When an O atom (bonded to 4 Zn; 3.50 Å from the defect) at an O vacancy (charge 0; the missing O was bonded to 1 In and 3 Zn; nearest metals Zn at 1.6 Å, Zn at 1.7 Å, In at 2.2 Å, Zn at 2.6 Å and Zn at 3.1 Å) in non-crystalline In-Zn oxide of metal composition In:Zn = 1:5 is calculated with r2SCAN (remark: such values missed their lab check; a learned potential made the glass), the NQCC C_Q for ¹⁷O is -2.65 MHz and the electric-field-gradient (EFG) asymmetry η is 0.33.
When the reaction Mo(NtBu)2(NMe2)2 → Mo(NtBu)2(NMe2)* + NMe2* (Mo(NtBu)2(NMe2)2 = bis(tert-butylimido)bis(dimethylamido)molybdenum) at a full inhibitor layer of butanethiol (bound by BuSH → C4H9S* + ½ H2; 5.9 per nm²), less one molecule per cell, on bare Mo(110) slab (10 Pa gas pressure, 1.54 nm² cell) is calculated with transition-state theory on optB88-vdW//r2SCAN+rVV10 (remark: not checked against measurements; a structure isn't fully relaxed; a surface atom is drawn up, over an unknown barrier; from a constrained structure, not a true saddle; its electronic state is in doubt; the final products' energy is unknown; with estimated vibrations), the log10 of net reaction events per site per second at 150 °C, disregarding competing reactions is -67.4, the log10 of net reaction events per site per second at 250 °C, disregarding competing reactions is -55.9 and the log10 of net reaction events per site per second at 350 °C, disregarding competing reactions is -48.1.
We ran transition-state theory on HSE06-D3(BJ)//r2SCAN+rVV10 on the etch step CH2F2(g) → CH2F (on 1 Hf and 1 O) + F (on 2 Hf) (CH2F2 breaking its C-F bond) on bare monoclinic HfO2(001) (1.06 nm² cell) (remark: not checked against measurements; the surface is metastable, as it has a lower form) and found that its log10 r (r in s⁻¹ per free site) from the gas phase at 1 Torr, 25 °C is -8.3, its log10 r (r in s⁻¹ per free site) from the gas phase at 1 Torr, 250 °C is -4.2, its log10 r (r in s⁻¹ per free site) from the gas phase at 1 Torr, 600 °C is -1.7, its log10 of the rate constant (s⁻¹) from the adsorbed state at 25 °C is -7.3, its log10 of the rate constant (s⁻¹) from the adsorbed state at 250 °C is 1.1 and its log10 of the rate constant (s⁻¹) from the adsorbed state at 600 °C is 5.6.
When gaseous Bi(SiH3)3⁻ (doublet, anion of: tris(silyl)bismuth) is calculated with ωB97X-D3(BJ), the length of the shortest bond between central Bi and ligand Si is 2.573 Å, the longest Bi–Si distance from the central atom to a ligand is 2.762 Å, the minimum Si-Bi-Si angle is 84 deg and the largest ∠Si–Bi–Si is 127 deg.
When RhMg2 (I4/mmm) ((111)-oriented single crystal, current direction [1-10], completely diffuse boundary scattering at the surfaces) is calculated with r2SCAN + a Boltzmann size-effect model (remark: not checked against measurements; its bulk resistivity comes from a calculation that missed its lab check), the resistivity of a 5 nm wide square wire at 295 K is 34.1 μΩ·cm, the resistivity of a 10 nm wide square wire at 295 K is 20.4 μΩ·cm and the resistivity of a 20 nm wide square wire at 295 K is 13.5 μΩ·cm.
When a free-standing (010) nanofilm (thickness 1.84 nm) of NiSi (Pnma) (11 monolayers) is calculated with r2SCAN, the density of states at the Fermi level is 0.348 states/(eV atom).
We ran HSE06 on an N dangling bond (backed by three Ga) with added H near the interface of Al2SiO5 on GaN(0001) (distance from interface 2 1.2 Å, within GaN, (000-1) N-face in contact with Al2SiO5) (remark: one site in one model) and found that its M_tot (spin) for charge state +1 is 1 Bohr magnetons and its maximum on-site spin moment from Hirshfeld partitioning, on N, charge state +1 is 0.73 Bohr magnetons.
When the aqueous cleavage of the Si-H bond of SiH(SiH3)2-H (a cluster model of silicon) by OH⁻ (no further explicit waters, etchant at 1 mol/L, associative path) is calculated with ωB97M-V/SMD//B3LYP-D4 (remark: this method missed its lab check; with so few waters the separated reactants lie too high, so the etchant seems too reactive), the in vacuo electronic energy contribution to the free energy of activation at 25 °C is 64.5 kJ/mol, the solvation contribution to the Gibbs free energy of activation (implicit solvent, 25 °C) is -22.6 kJ/mol, the ΔZPE term of the free-energy barrier ΔG‡ at 25 °C is -5.2 kJ/mol, the thermal enthalpy part of the Gibbs energy barrier at 25 °C is -3.3 kJ/mol and the entropy term (-TΔS) of the free energy barrier at 25 °C is 7.2 kJ/mol.
We ran binary-encounter-Bethe (BEB) theory on Hartree-Fock orbitals with an ωB97M-V threshold on gaseous Te(iPr)2 (name: diisopropyltellurium) (remark: not checked against measurements) and found that its electron-impact ionization rate constant (Maxwellian EEDF, T_e = 2 eV) is 1.3e-15 m³/s, its electron-impact ionization rate constant (Maxwellian EEDF, T_e = 3 eV) is 7.4e-15 m³/s, its electron-impact ionization rate constant (Maxwellian EEDF, T_e = 5 eV) is 3.7e-14 m³/s and its electron-impact ionization rate constant (Maxwellian EEDF, T_e = 10 eV) is 1.7e-13 m³/s.
We ran r2SCAN+rVV10 on a Sn atom (bonded to 4 Cl, and to O of the surface) of intact adsorbed SnCl4 on α-cristobalite SiO2(101) surface with 4.9 single silanol groups per nm² (at a coverage of 0.61/nm²) and found that its shortest Sn-Cl bond distance is 2.31 Å, its largest bond length d(Sn–Cl) is 2.34 Å, its interatomic distance of the Sn-O bond (adsorbate to substrate) is 2.36 Å and its height z (z = 0 at the top heavy atom of the adsorbate-free surface) is 2.3 Å.
We ran r2SCAN on interstitially dissolved B at the [1-10] symmetric tilt Σ3 (112) grain boundary in CsCl-type RhAl (Γ = 1/0.87 atoms/nm²) (remark: not checked against measurements) and found that its segregation energy at the most stable site, relative to an interstitial site in bulk RhAl (negative = favourable) is -2.35 eV.
When the gas-phase dissociation Me2SO2⁺ → CH3SO2⁺ + CH3 (parent molecule: dimethyl sulfone) is calculated with ωB97M-V//ωB97X-D3(BJ) (remark: not checked against measurements), the E_diss at 0 K is 1.26 eV.
When a cluster of 3 W atoms on the clean (100) surface of distorted cubic TaN (lowest-energy 2D structure, lying flat) is calculated with PBEsol (remark: a soft, vacancy-free slab, unlike the real crystal), the minimum intra-cluster W-W bond length is 2.46 Å, the shortest interatomic distance to N in the surface is 1.95 Å, the net atomic charge summed over the cluster, Bader method is 0.17 e, the m_s of the cluster (Hirshfeld, net) is 0.0 Bohr magnetons and the E_adh, frozen free-cluster reference (positive = bound) is 11.64 eV.
When the gas-phase dissociation YH2(NH2) → YH2 + NH2 is calculated with B2GP-PLYP-D3(BJ)//ωB97X-D3(BJ) (remark: not checked against measurements), the ΔE_diss(0 K) is 4.35 eV.
When the S–Te pair (neutral atoms, isolated) (lowest electronic state found, positive when Te carries the partial positive charge) is calculated with scalar-relativistic r2SCAN (remark: the basis may hold a barely bound electron too tightly), the dipole moment at a separation of 0.4 Å is -2.64 D.
We ran HSE06-D3(BJ)//r2SCAN+rVV10 on the reaction Ni(SMe2)* + 2 Cl* → Ni vacancy + NiCl2(SMe2)(g) at a top Ni atom (originally bonded to 5 Cl) on NiCl2(10-14) (1.44 nm² cell) (remark: not checked against measurements) and found that its energy change on desorption of the etch product is 3.25 eV.
We ran r2SCAN-D4//rev-vdW-DF2 on solid Al(C7H13N)Cl2H (C7H13N has SMILES C1CN2CCC1CC2) (molecular crystal, space group P21/c, hypothetical packing copied from the Ga analogue) (remark: the same calculation in rev-vdW-DF2 missed its lab check on differences between like compounds) and found that its energy of sublimation in the static-lattice approximation is 99.3 kJ/mol, its enthalpy change on sublimation at 298 K is 94.7 kJ/mol and its dispersion component (D4) of the static energy of sublimation is 49.3 kJ/mol.
We ran B2GP-PLYP-D3(BJ)//ωB97X-D3(BJ) on the gas-phase dissociative ionization e⁻ + Si(nBu)Cl3 → SiCl3 + nBu⁺ (rearranged) + 2 e⁻ (remark: not checked against measurements) and found that its 0 K thermochemical limit for the reaction is 10.91 eV.
When polar orthorhombic (Pca21) Hf0.5Zr0.5O2 with Ga on 12.5% of the cation sites and compensating vacancies on 3.12% of the O sites (stress-free, one quasi-random Hf14Zr14Ga4O62 cell) is calculated with HSE06 (remark: the polar phase is strongly distorted), the average clamped static dielectric constant is 24.1, the static relative permittivity ε_r along the long axis a at constant strain is 19.5, the constant-strain static dielectric constant, b-axis component is 24.8 and the ε_cc(0) at fixed strain, c being the polar axis is 28.0.
When the Ar–Ru pair (neutral atoms, isolated) (lowest-lying state found, measured from the free-atom dissociation limit) is calculated with scalar-relativistic r2SCAN (remark: not checked against measurements), the interatomic potential at 3.25 Å is 0.011 eV.
When an O atom (bonded to 2 In and 1 Ga; 2.67 Å from the defect) at an O vacancy (charge +2; the missing O was bonded to 1 In and 3 Zn; nearest metals Zn at 2.2 Å, In at 2.2 Å, Zn at 2.4 Å, Zn at 2.5 Å and Zn at 3.3 Å) in InGaZnO4 (amorphous) is calculated with r2SCAN (remark: not checked against measurements; a learned potential made the glass; without the cell's charged background, about 0.2 eV higher per unit of positive charge; with the core hole its sign may differ), the O 1s XPS binding energy shift (initial-state approximation) referenced to the mean of all O sites in the defect-free film is 0.27 eV and the initial-state O 1s core-level binding energy shift relative to the same atom in the defect-free structure is 0.41 eV.
When m-phase ZrO2 (P21/c) containing scandium at 3.12% and vanadium at 3.12% of all cations (σ = 0, single SQS configuration, Zr30ScVO64) is calculated with r2SCAN+rVV10, the cell angle beta is 99.1 deg and the average volume per cation is 34.97 Å³.
When rutile TiO2 with 5 Sn for Ti in 8 formula units (one quasi-random cell, stress-free, space group Imm2) is calculated with PBEsol (remark: not checked against measurements), the ω_min of the optical phonons at Γ (24-atom cell, nonanalytic term excluded) is 90 cm^-1 and the ω_max(Γ) (optical modes, 24-atom cell, no LO-TO splitting) is 757 cm^-1.
We ran LDA on wurtzite GaN with In on 33.3% of the cation sites ((0001) film at +3% biaxial strain, one quasi-random Ga32In16N48 cell, uniform polarization reversal through the layered hexagonal structure) (remark: the same calculation in r2SCAN+rVV10 missed its lab check; real films switch at far lower fields) and found that its theoretical intrinsic coercivity from the steepest slope of the polarization-reversal path, forward is 30.6 MV/cm and its intrinsic coercive field for backward switching, from the steepest slope of the energy path is 30.8 MV/cm.